Computed values

- the reaction NH3* → NH2* + H* on Mo(110) precovered with 1.8 CH2CHCHCH2 per nm², 1.12 nm² cell: rev-vdW-DF2 (remark: not checked against measurements; the layer has a lower arrangement that the search missed) ΔEr (each adsorbed species calculated separately) -1.14 eV
- GeS2 glass, reaction Ge-S + HCl → Ge-Cl + H-S of one molecule with one Ge-S bond, lowest among the bonds of this kind examined: r2SCAN+rVV10 (remark: this method missed its lab check on reaction energies; a learned potential made the glass; includes a settling of the glass itself) reaction energy relative to the gas-phase molecule and the pristine glass (negative = exothermic) -1.24 eV
- Al(CH3)2ClI* → Al(CH3)2Cl* + I* step on Al-terminated D0₂₃-ZrAl3(110): optB88-vdW//rev-vdW-DF2 (remark: this method puts whole depositions too far uphill) ΔEr (each adsorbed species calculated separately) -0.44 eV
- elementary step H2O* → OH* + H* on Cl-covered Ru(0001) with 6.9 preadsorbed Cl atoms per nm², slab area 1.02 × 10⁻¹⁴ cm² per cell: RPBE//rev-vdW-DF2 (remark: not checked against measurements) ΔEr (each adsorbed species calculated separately) 0.81 eV
- reaction Ni(CH2CHCH2)* + H* → Ni* + CH3CHCH2* on Ni/Si-terminated NiSi(010) (axes b < a < c): optB88-vdW//rev-vdW-DF2 (remark: this method puts whole depositions too far uphill) ΔEr (each adsorbed species calculated separately) -0.28 eV
- GaN(10-10), clean except for one Mg in the nearest like top site not bonded to the site, reaction H* + H* → H2(g) (recombinative desorption) at two bonded surface atoms (Ga-H and N-H), slab model with a 1.32 nm² lateral cell: rev-vdW-DF2//r2SCAN+rVV10 (remark: not checked against measurements) reaction energy to the separated products 1.61 eV, energy change of reaction up to the adsorbed products 1.51 eV, E_des (product) 0.10 eV
- step from cyclo[CCCHCHCHCH]* and O* (initial state) to cyclo[CCCCHCHCH]* and OH* (final state) on the Rh(100) facet: rev-vdW-DF2 (remark: not checked against measurements) ΔEr (each adsorbed species calculated separately) 1.15 eV
- the reaction (Cp)* → CHCHCHCHCH* on Al-terminated Ni2Al3(10-11): r2SCAN+rVV10//rev-vdW-DF2 (remark: not checked against measurements) ΔEr (each adsorbed species calculated separately) 0.08 eV
- reaction Ta(HN(CH3)2)(N(CH3)2)4(NH)* → Ta(N(CH3)2)4(NH)* + HN(CH3)2* on N-terminated ε-TaN(10-11): rev-vdW-DF2 (remark: this method puts whole depositions too far uphill) ΔEr (each adsorbed species calculated separately) -3.02 eV
- reaction CH2C(CH2)NC* → CH2CCH2* + CN* on Ni-terminated δ-Ni2Si(100) (axes b < a < c) precovered with 7.6 Si per nm², slab area 1.05 × 10⁻¹⁴ cm² per cell: r2SCAN+rVV10//rev-vdW-DF2 (remark: not checked against measurements) ΔEr (each adsorbed species calculated separately) -0.02 eV
- H-containing amorphous SiBCN (8 at.% H, simulated as Si28B24N54C8H10), reaction B-C + CH3OH → B-OCH3 + H-C of one molecule with one B-C bond, attack on B (linked to 2 N, 1 C) with C leaving (linked to 2 B, 2 Si, at 92°/118°/121° to the breaking bond), for one representative linkage of 1.6 Å: r2SCAN on r2SCAN+rVV10 geometries (remark: the same calculation in r2SCAN+rVV10 missed its lab check on reaction energies; the glass is a bond-switching model; this glass's gap and easiest reactions may be those of defects) reaction energy relative to the gas-phase molecule and the pristine glass (negative = exothermic) 1.78 eV
- clean m-ZrO2 (-111) surface, etch step ClF3(g) → ClF2 (on 1 O) + F (on 1 Zr) (ClF3 breaking its Cl-F bond), simulation box with 1.33 nm² in-plane area: HSE06-D3(BJ)//r2SCAN+rVV10 (remark: not checked against measurements) energy change on forming the product from the separated reactants -1.46 eV, lowest-energy-product ΔE for the same dissociation, from separated reactants, bonding may differ from the equation -3.33 eV
- pristine Pt(111) surface, reaction OMe* + H* → MeOH (ligand's removal by adsorbed hydrogen; following MeOH → OMe* + H*), slab model with a 1.07 nm² lateral cell: RPBE//r2SCAN+rVV10 (remark: not checked against measurements; its electronic state is in doubt) reaction energy to the separated products -0.79 eV, energy change of reaction up to the adsorbed products -0.68 eV, E_des (product) -0.11 eV
- the reaction SiClCH3* → SiCH3* + Cl* on Si/Ti-terminated Ti5Si3(0001): r2SCAN+rVV10//rev-vdW-DF2 (remark: not checked against measurements; run without spin, with rev-vdW-DF2's change with spin added; the program warned about an electronic state) ΔEr (each adsorbed species calculated separately) -1.16 eV
- Si27C18O45H54 model of porous organosilicate glass (SiCOH) with two methyls for every three silicon atoms, reaction Si-CH3 + CH3OH → Si-OCH3 + CH4 of one molecule with one Si-CH3 bond, site selected as typical, Si–C distance 1.84 Å, first shell of 3 O and 1 C for the attacked Si, 3 H and 1 Si for the leaving C, Si–C–neighbor angles 111°, 111°, 111°: r2SCAN on r2SCAN+rVV10 geometries (remark: the same calculation in r2SCAN+rVV10 missed its lab check on reaction energies; the glass is a bond-switching model) reaction energy ΔE (from the isolated molecule and bare glass, byproduct released as gas, negative if favorable) -1.17 eV
- pristine W(110) surface, reaction F* + SiMe3* → SiMe3F (ligand's removal by a reducing agent's fragment; following SiMe3F → SiMe3* + F*; the grafted Si is bonded to three W of the surface), slab model with a 1.13 nm² lateral cell: RPBE//r2SCAN+rVV10 (remark: not checked against measurements; other bonds change too) reaction energy to the separated products -0.31 eV, energy change of reaction up to the adsorbed products 0.11 eV, E_des (product) -0.41 eV
- Si-rich a-SiN:H with 13 at.% H (Si52N56H16 model), reaction Si-H + H2 → Si-H + H2 of one molecule with one Si-H bond, cleavage of one typical 1.48 Å bond between the attacked Si (bonded to 1 H, 3 N) and H (bonded to 1 Si): r2SCAN on r2SCAN+rVV10 geometries (remark: the same calculation in r2SCAN+rVV10 missed its lab check on reaction energies; the glass is a bond-switching model; an exchange, so it measures only a rearrangement of the glass) reaction energy ΔE (from the isolated molecule and bare glass, byproduct released as gas, negative if favorable) 0.00 eV
- *CF4 → *CF3 + *F over Ir(100): RPBE//rev-vdW-DF2 (remark: not checked against measurements) ΔEr (each adsorbed species calculated separately) 0.09 eV
- step Si3H8* + Br* → SiH3SiH2SiH2* + HBr* on Si-terminated TaSi2(10-12) at a pre-existing Br coverage of 7.9 per nm², slab area 1.53 × 10⁻¹⁴ cm² per cell: rev-vdW-DF2 (remark: not checked against measurements; the surface itself rearranges; an adsorbed state may be short-lived; it may split as it lands; the layer rearranges into a higher form than its reference, and a lower one may exist; the layer has a lower arrangement that the search missed; may include a further rebuilding of the surface) ΔEr (each adsorbed species calculated separately) 0.01 eV
- AlH(CH3)2(ad) → Al(CH3)2(ad) + H(ad) on Al/Ir-terminated IrAl(110) precovered with 3.9 × 10¹⁴ Al atoms/cm², slab area 1.02 × 10⁻¹⁴ cm² per cell: r2SCAN+rVV10//rev-vdW-DF2 (remark: this method puts whole depositions too far uphill; it may split as it lands) ΔEr (each adsorbed species calculated separately) -1.02 eV
- ZB ZnS(110) with H2S at one per top Zn site, one in three dissociated to SH and H, etch step *Zn + *SH + HI(g) → *Zn-I + H2S(g) (HI turning SH into H2S), periodic surface cell, 1.22 nm² in area: r2SCAN+rVV10 (remark: not checked against measurements) ΔEr from isolated reactants to desorbed products -0.68 eV, ΔE (separated reactants → separated products, best site) -0.70 eV, final-state energy before desorption, relative to the separated reactants -0.22 eV
- reaction Si2H6* + Cl* → SiH3SiH2* + HCl* on Si-terminated PtSi(011) (axes b < a < c) precovered with 6.3 Cl per nm², slab area 1.58 × 10⁻¹⁴ cm² per cell: RPBE//rev-vdW-DF2 (remark: not checked against measurements; the layer rearranges into a higher form than its reference, and a lower one may exist) ΔEr (each adsorbed species calculated separately) 0.47 eV
- dimerized Si(100)-(2×1) with one terminal Si-F bond per dimer atom, etch step (*Si)2SiF2 + Cl2(g) → (*Si)SiClF2 + *SiCl (Cl2 breaking the Si-Si back bond; once the site has reacted with 1 F2), simulation box with 1.18 nm² in-plane area: HSE06-D3(BJ)//r2SCAN+rVV10 with a CCSD(T) cluster correction (remark: not checked against measurements; the molecule's second half may instead land elsewhere or escape) energy change on forming the product from the separated reactants -2.51 eV
- adsorbate-free TiN(100), reaction SiH3* → SiH2* + H* (further dissociation; following SiH3(NiPr2) → SiH3* + NiPr2*; the grafted Si is bonded to no atom of the surface), slab model with a 1.16 nm² lateral cell: r2SCAN+rVV10 (remark: not checked against measurements) ΔE_rxn 0.43 eV